## α-cristobalite SiO2(101) surface with 4.9 single silanol groups per nm², band of the scissor of CH2 bonded to C and O (2 modes per cell) at the reacting site after the step O-HfCl3* + glycol → O-HfCl2(OCH2CH2OH)* + HCl (earlier: HfCl4 binds at O-H and loses Cl as HCl), lateral cell size 1.6 nm²
rev-vdW-DF2 results
remark: such values missed their lab check in r2SCAN+rVV10; the product may have lower forms
intensity-weighted mean harmonic frequency: 1443 cm-1